Computed values

- GeSbTe3 in R3m: the Boltzmann equation for a metal (on r2SCAN's electron-phonon coupling, with PBEsol's spin-orbit correction) line resistivity at 8 nm linewidth and 300 K (square cross-section, r2SCAN with any spin-orbit coupling correction) 68.8 μΩ cm, Drude relaxation time at 300 K (r2SCAN, with any spin-orbit correction) 6.7 fs, ratio of the largest to the smallest principal resistivity 2.40, e-ph-limited resistivity at 300 K, minimised over current direction 48.21 μΩ cm
- Sc3CN(01-12) slab in P3m1, trigonal: r²SCAN surface energy per unit area 1.24 J/m²
- 1T-LiTiS2(01-12) slab in P-3m1, trigonal: r²SCAN surface energy per unit area 0.54 J/m²
- BiNiO3 in P-1, triclinic, temperature: 300: Boltzmann equation in r2SCAN+U (remark: without scattering by spins) κl,avg at T = 300 K from r²SCAN+U 3.23 W/(m·K), r2SCAN+U BTE phonon thermal conductivity κph in the direction of poorest heat conduction at 300 K 2.66 W/(m·K), ratio of maximum to minimum directional lattice thermal conductivity at 300 K from the Boltzmann transport equation with r2SCAN+U 1.47
- Y3InN3 in P4/mmm, tetragonal, spin-orbit: if heavy: r²SCAN logarithmic average phonon frequency ω_log in r2SCAN, including any spin-orbit correction 14.4 meV, defect-free London length λL calculated with r2SCAN, including the spin-orbit correction if any 92 nm, intrinsic coherence length ξ0 (r²SCAN, SOC-corrected where applicable) 142 nm, r2SCAN Fermi-surface spread of the superconducting gap Δk, including any spin-orbit correction 86 %, λ⟨ω²⟩ (r2SCAN, with any SOC correction) 432 meV²
- Mg4InAsSe4 in R3m: TASK computed energy difference ΔEg between the smallest direct and fundamental band gaps in TASK 0.00 eV
- Li2MoSiN4 in I-4, tetragonal: HSE06 computed E_gap 3.13 eV
- HOF(011) slab in P2_12_12_1, orthorhombic: r2SCAN+rVV10 surface energy per unit area 0.15 J/m²